Simulation summary

With r²SCAN, we obtain for Ba5LaPd4 (space group C2/m) a rigidity modulus of 10.1 GPa, an E of 26.2 GPa, a Poisson's ratio ν of 0.29, a mass per unit volume of 5.36 g/cm^3, a K of 20.7 GPa and a universal elastic anisotropy index of 0.45.

With r²SCAN, we obtain for ScFeP (space group P6̄2m) a rigidity modulus of 96.3 GPa, an E of 231 GPa, a Poisson's ratio ν of 0.20, a mass per unit volume of 5.16 g/cm^3, a K of 129 GPa and a universal elastic anisotropy index of 0.17.

With r²SCAN, we obtain for Pt₅Sn (space group Cmmm) a rigidity modulus of 52.6 GPa, an E of 147 GPa, a Poisson's ratio ν of 0.40, a mass per unit volume of 19 g/cm^3, a K of 237 GPa and a universal elastic anisotropy index of 0.56.

Calculations on CaNiH₃BP₂O₁₀ (space group C2/c) with r²SCAN+U yield a rigidity modulus of 51.0 GPa, an E of 126 GPa, a Poisson's ratio ν of 0.24, a mass per unit volume of 3.16 g/cm^3, a K of 79.4 GPa and a universal elastic anisotropy index of 0.56.

Calculations on Y₃Zn₂Si₄ (space group C2/m) with r²SCAN yield a rigidity modulus of 72.3 GPa, an E of 174 GPa, a Poisson's ratio ν of 0.20, a mass per unit volume of 4.91 g/cm^3, a K of 94.0 GPa and a universal elastic anisotropy index of 0.17.

Calculations on VO(SO₄)·6H₂O (space group P1̄) with r²SCAN+U+rVV10 yield a rigidity modulus of 13.1 GPa, an E of 34.1 GPa, a Poisson's ratio ν of 0.30, a mass per unit volume of 2.08 g/cm^3, a K of 24.9 GPa and a universal elastic anisotropy index of 1.2. In experiments on VOSO4(H2O)6 (stanleyite), the density is 1.95 g/cm³ (specific gravity).

Calculations on Y₆PtTe₃Se₂ (space group C2/m) with r²SCAN+rVV10 yield a rigidity modulus of 37.9 GPa, an E of 95.9 GPa, a Poisson's ratio ν of 0.26, a mass per unit volume of 6.57 g/cm^3, a K of 67.8 GPa and a universal elastic anisotropy index of 1.1.

With r²SCAN, we obtain for SrMg₆Ga₂ (space group P4/mmm) a rigidity modulus of 26.1 GPa, an E of 64.9 GPa, a Poisson's ratio ν of 0.24, a mass per unit volume of 2.93 g/cm^3, a K of 42.0 GPa and a universal elastic anisotropy index of 1.2.

Calculations on FeTi₆S₁₂ (space group C2/m) with r²SCAN yield a rigidity modulus of 40.2 GPa, an E of 96.5 GPa, a Poisson's ratio ν of 0.20, a mass per unit volume of 3.43 g/cm^3, a K of 49.6 GPa and a universal elastic anisotropy index of 1.1.

With r²SCAN, we obtain for CoMnCr₄S₈ (space group F4̄3m) a rigidity modulus of 41.4 GPa, an E of 108 GPa, a Poisson's ratio ν of 0.30, a mass per unit volume of 3.83 g/cm^3, a K of 90.6 GPa and a universal elastic anisotropy index of 0.19.

Calculations on SrAgGe₃ (space group I4mm) with r²SCAN yield a rigidity modulus of 23.3 GPa, an E of 62.3 GPa, a Poisson's ratio ν of 0.34, a mass per unit volume of 6.25 g/cm^3, a K of 64.0 GPa and a universal elastic anisotropy index of 0.79.

With r²SCAN, we obtain for HoPdSn (space group P-62m) a rigidity modulus of 49.0 GPa, an E of 127 GPa, a Poisson's ratio ν of 0.30, a mass per unit volume of 10.1 g/cm^3, a K of 106 GPa and a universal elastic anisotropy index of 0.38.

With r²SCAN, we obtain for Mg₃Rh₃Ge (space group R3̄m) a rigidity modulus of 69.0 GPa, an E of 175 GPa, a Poisson's ratio ν of 0.27, a mass per unit volume of 6.75 g/cm^3, a K of 125 GPa and a universal elastic anisotropy index of 0.04.

With r²SCAN, we obtain for Sr₃Pd₂Zn₄ (space group C2/m) a rigidity modulus of 15.8 GPa, an E of 42.2 GPa, a Poisson's ratio ν of 0.34, a mass per unit volume of 5.65 g/cm^3, a K of 42.7 GPa and a universal elastic anisotropy index of 0.64.

Calculations on Sc₅ZrAl₄ (space group P4/mmm) with r²SCAN yield a rigidity modulus of 44.2 GPa, an E of 112 GPa, a Poisson's ratio ν of 0.27, a mass per unit volume of 3.49 g/cm^3, a K of 79.4 GPa and a universal elastic anisotropy index of 5.6.

Calculations on Cu₂ZnSnSe₃S (space group Cm) with r²SCAN yield a rigidity modulus of 27.8 GPa, an E of 73.4 GPa, a Poisson's ratio ν of 0.32, a mass per unit volume of 5.42 g/cm^3, a K of 67.2 GPa and a universal elastic anisotropy index of 0.89.

Calculations on Y₂Ni₃Si (space group P6₃/mmc) with r²SCAN yield a rigidity modulus of 65.8 GPa, an E of 168 GPa, a Poisson's ratio ν of 0.28, a mass per unit volume of 6.83 g/cm^3, a K of 126 GPa and a universal elastic anisotropy index of 0.29.

With r²SCAN, we obtain for BaCu₂F₈ (space group I4̄) a rigidity modulus of 9.2 GPa, an E of 25.0 GPa, a Poisson's ratio ν of 0.36, a mass per unit volume of 4.36 g/cm^3, a K of 28.5 GPa and a universal elastic anisotropy index of 0.38.

With r²SCAN+U, we obtain for Y4Mo4O11 (space group Pbam) a rigidity modulus of 61.0 GPa, an E of 159 GPa, a Poisson's ratio ν of 0.31, a mass per unit volume of 6.08 g/cm^3, a K of 136 GPa and a universal elastic anisotropy index of 0.57.

With r²SCAN, we obtain for FeNiAl₂ (space group Fm3̄m) a rigidity modulus of 106 GPa, an E of 257 GPa, a Poisson's ratio ν of 0.21, a mass per unit volume of 5.91 g/cm^3, a K of 150 GPa and a universal elastic anisotropy index of 0.58.

Calculations on SrMgPt2In (space group I-4m2) with r²SCAN yield a rigidity modulus of 26.5 GPa, an E of 72.0 GPa, a Poisson's ratio ν of 0.36, a mass per unit volume of 9.20 g/cm^3, a K of 84.0 GPa and a universal elastic anisotropy index of 0.11.

Calculations on Ni3S2 (space group R32) with r²SCAN yield a rigidity modulus of 62.2 GPa, an E of 162 GPa, a Poisson's ratio ν of 0.31, a mass per unit volume of 6.07 g/cm^3, a K of 139 GPa and a universal elastic anisotropy index of 0.15. Experiment gives it a density of 5.867 g/cm³ (heazlewoodite, at STP).

Calculations on Ba8In2Si (space group C2/m) with r²SCAN yield a rigidity modulus of 9.5 GPa, an E of 23.8 GPa, a Poisson's ratio ν of 0.25, a mass per unit volume of 4.54 g/cm^3, a K of 15.1 GPa and a universal elastic anisotropy index of 0.68.

Calculations on ordered Hf₀.₇₅Zr₀.₂₅As (space group P3m1) with r²SCAN yield a rigidity modulus of 71.7 GPa, an E of 182 GPa, a Poisson's ratio ν of 0.27, a mass per unit volume of 9.64 g/cm^3, a K of 132 GPa and a universal elastic anisotropy index of 1.0.

With r²SCAN+rVV10, we obtain for CaSb₂F₁₂ (space group P1̄) a rigidity modulus of 9.3 GPa, an E of 24.2 GPa, a Poisson's ratio ν of 0.30, a mass per unit volume of 3.99 g/cm^3, a K of 18.8 GPa and a universal elastic anisotropy index of 2.9.

Calculations on Zr₆IrZn₅ (space group Cmmm) with r²SCAN yield a rigidity modulus of 41.2 GPa, an E of 111 GPa, a Poisson's ratio ν of 0.35, a mass per unit volume of 8.10 g/cm^3, a K of 126 GPa and a universal elastic anisotropy index of 1.7.

With r²SCAN, we obtain for Ba₈PdAg₂Au (space group P2/m) a rigidity modulus of 6.7 GPa, an E of 17.4 GPa, a Poisson's ratio ν of 0.31, a mass per unit volume of 4.53 g/cm^3, a K of 14.9 GPa and a universal elastic anisotropy index of 0.37.

Calculations on Ni(N₂H₄)₃(NO₃)₂ (space group P3̄c1) with r²SCAN+rVV10 yield a rigidity modulus of 10.4 GPa, an E of 29.0 GPa, a Poisson's ratio ν of 0.39, a mass per unit volume of 2.24 g/cm^3, a K of 43.4 GPa and a universal elastic anisotropy index of 2.6.

With r²SCAN, we obtain for Sc₆SnGe₂Se₃ (space group C2/m) a rigidity modulus of 44.4 GPa, an E of 111 GPa, a Poisson's ratio ν of 0.25, a mass per unit volume of 4.93 g/cm^3, a K of 75.7 GPa and a universal elastic anisotropy index of 0.68.

Calculations on BaSrNiWO₆ (space group F4̄3m) with r²SCAN+U yield a rigidity modulus of 80.7 GPa, an E of 205 GPa, a Poisson's ratio ν of 0.27, a mass per unit volume of 7.32 g/cm^3, a K of 150 GPa and a universal elastic anisotropy index of 0.07.

Calculations on CaMg4Zn2 (space group Cmmm) with r²SCAN yield a rigidity modulus of 17.8 GPa, an E of 46.8 GPa, a Poisson's ratio ν of 0.31, a mass per unit volume of 2.84 g/cm^3, a K of 41.9 GPa and a universal elastic anisotropy index of 5.8.

With r²SCAN, we obtain for Sc₃Ir₄Al (space group Pmmm) a rigidity modulus of 95.8 GPa, an E of 247 GPa, a Poisson's ratio ν of 0.29, a mass per unit volume of 12.3 g/cm^3, a K of 194 GPa and a universal elastic anisotropy index of 0.05.